Calculated properties

Formula  Space group  Case  Functional  Remark  Result
MoS2 monolayer with an F adatom density of 1.4 nm⁻²  -  reaction F(g) → F(surface), surface area of 1.40 nm² per cell  HSE06//r2SCAN+rVV10  not checked against measurements  mean ΔE_rxn from zero up to this coverage -1.49 eV
4H-SiC  P6_3mc  Zn replacing Si, 4H polytype, charge -2, on the Si site with 4 C at 1.89 to 1.90 Å, atom: C with 3 Si at 1.82 Å and 1 Zn at 2.03 Å, 2.0 Å from the defect  r2SCAN ΔSCF  such values missed their lab check  C 1s BE shift referenced to the same crystallographic site in the pristine host -1.78 eV; ΔEB(C 1s) relative to the perfect-crystal C site average -1.75 eV; initial-state contribution to the C 1s core-level shift relative to the same site in the perfect crystal -1.71 eV; final-state contribution to the C 1s core-level shift relative to the same site in the perfect crystal -0.07 eV
alpha-GaN  -  pair made of Ge replacing Ga and a H interstitial defect, spin state with total moment 1 μB for defect charge +1 and 0 μB for defect charge 0, metastable form of the defect at charge +1  DD-r2SCAN  one charge is never the lowest (negative U); the pair isn't bound at some charges  (+/0) charge transition level above the VBM 1.52 eV; (+/0) charge transition level below the CBM 2.17 eV
low quartz (SiO2)  -  pair made of a F interstitial defect and a H interstitial defect, spin state with total moment 1 μB for defect charge +1 and 0 μB for defect charge 0, metastable form of the defect at charge 0  HSE06  -  (+/0) charge transition level above the VBM 0.54 eV; (+/0) charge transition level below the CBM 7.29 eV
interstitial hydrogen near the interface between amorphous Hf0.5Zr0.5O2 and the underlying amorphous SiO2  -  site in a-Hf0.5Zr0.5O2 at 0.1 Å from interface no. 1, bound to 1 O in the +1 state and to 1 Hf in the -1 state  HISS  one site in one model; a metastable level in HSE06; includes a wider rearrangement of the stack; not converged with the cell's size; the same calculation in HSE06 missed its lab check  0/-1 trap level above the valence band edge of amorphous Hf0.5Zr0.5O2 2.35 eV
monoclinic HfO2  P2_1/c  pair made of Si replacing Hf and Sn replacing Hf, charge +1, C1 symmetry, local vibrational mode: the highest of 3, mainly a stretch of O-Si  PBEsol at r2SCAN's lattice  its lab check passed, but had no case like this  vibrational frequency in the harmonic approximation 874 cm-1
pristine tungsten (110) substrate  -  Mo atom (bonded to 2 O and 2 Cl, and to 2 W of the surface) of intact adsorbed MoO2Cl2, adsorption density 0.88 nm⁻²  r2SCAN ΔSCF on r2SCAN+rVV10 geometries  its lab check passed, but had no case like this; partly dissociated, with a bond stretched by over 18%; its calibration, in a metal, may not carry over; at best metastable, as a reacted form is lower; less sure for a transition metal in a compound  BE(Mo 3d5/2) relative to the Fermi edge with single-line experimental calibration 228.17 eV
rhombohedral InGaZnO4 (R3m) with W substituting for 11.1% of the Ga (1.4×10²¹ dopants per cm³)  -  Ga and Zn ordered into separate layers, periodic C1h impurity centers in the neutral charge state, lattice vectors from r2SCAN before doping, SOC off  LAK on r2SCAN geometries  not checked against measurements; another form is close in energy, and other methods may prefer it  height of the Fermi level above the conduction band bottom 1.260 eV
corundum-type Ga2O3  -  Ti replacing Ga, dopant-favourable growth limit, (Δμ_Ti, Δμ_Ga) = (-3.44, -0.17) eV with respect to the elements  r2SCAN with HSE06 band edges  not checked against measurements  formation energy at the VBM for charge state +1 -3.21 eV; defect formation energy at mid-gap -0.89 eV
monoclinic ZrO2  P2_1/c  F interstitial defect, spin state with total moment 1 μB for defect charge 0 and 0 μB for defect charge -1, metastable form of the defect at charge 0  DD-r2SCAN + one-dimensional multiphonon theory with HSE06 coupling  the host also self-traps holes; from an extrapolated curve; near or past the s-wave limit, so it only shows fast capture; such values missed their lab check badly, and real capture can be far faster  σp (direct multiphonon, 300 K, q = -1) 1.5e-13 cm²
C adatom on Pd(111)  -  carbon in the energetically favored site, area density 1.7 nm⁻²  rev-vdW-DF2  -  C height above the topmost atoms of the clean surface 0.96 Å; closest carbon–palladium contact distance 1.88 Å; partial charge on C from Bader analysis -0.18 e
cleavage of the In(OH)–O bond in gas-phase InO(OH)  -  -  PBE0-D3(BJ)//ωB97X-D3(BJ)  not checked against measurements  0 K bond dissociation energy 2.25 eV
a-InGaZnO4 at a low density of 5.53 g/cm³  -  Ga atom (bonded to 5 O; 2.97 Å from the defect) at interstitial H (charge -1; as a hydroxyl; nearest metals Zn at 2.3 Å, Zn at 2.4 Å, Ga at 3.0 Å, In at 3.0 Å and Zn at 3.0 Å)  r2SCAN  such values missed their lab check; a learned potential made the glass; metals trap two of the electrons, and in HSE06 such forms are almost never as stable as charge +1; includes a lasting rearrangement of the glass  quadrupole interaction constant C_Q of the ⁷¹Ga nucleus -17.6 MHz; quadrupolar asymmetry 0.55
loss of one N atom from adsorbed HCN to the Al/Co-terminated CoAl(110) surface, leaving CH* and N*  -  -  harmonic transition-state theory on r2SCAN+rVV10//rev-vdW-DF2  the same calculation in rev-vdW-DF2 missed its lab check on barriers; the slab's lower magnetic state isn't used  log₁₀ of the forward rate constant kf (s⁻¹) at 200 °C -5.1; log₁₀ of the forward rate constant kf (s⁻¹) at 300 °C -1.9; log₁₀ of the forward rate constant kf (s⁻¹) at 400 °C 0.3; log10 of the reverse rate constant in s⁻¹ at 300 °C, per site at unit coverages -2.3; log10 of the reaction probability per gas-surface collision at 300 °C 0.0
two-step thermal ALD recipe for Rh on Rh(111) (Rh(EtCp)(chd) → HCOOH)  -  doses: 10 Pa for 2 s then 100 Pa for 10 s, with 5 s purges, chd: 1,3-cyclohexadiene  a mean-field microkinetic model on RPBE//rev-vdW-DF2 (worse than guessing on published processes)  this model missed its lab check; the model has no sink for the precursor's carbon, so any that stays limits growth; no growth of Rh; that may be false, as this functional puts deposition too far uphill  net Rh GPC at 100 °C 0.00 atoms/nm²; net Rh GPC at 200 °C 0.00 atoms/nm²; net Rh GPC at 300 °C 0.00 atoms/nm²; net Rh GPC at 400 °C 0.00 atoms/nm²
anatase (TiO2)  -  H interstitial defect, charge +1, Cs symmetry, local vibrational mode: the highest of 2, mainly a stretch of O-H  HSE06 at r2SCAN's lattice  -  vibrational frequency in the harmonic approximation 3638 cm-1